scalar-relativistic PBE0 gives an isolated pair of neutral As and Mo atoms (lowest electronic state found, relative to the separate atoms) (remark: not checked against measurements) a V(r = 1.3 Å) of 43.66 eV, a V(r = 1.4 Å) of 27.21 eV, a V(r = 1.5 Å) of 16.23 eV, a V(r = 1.6 Å) of 9.004 eV, a V(r = 1.8 Å) of 1.283 eV and a V(r = 2 Å) of -1.612 eV.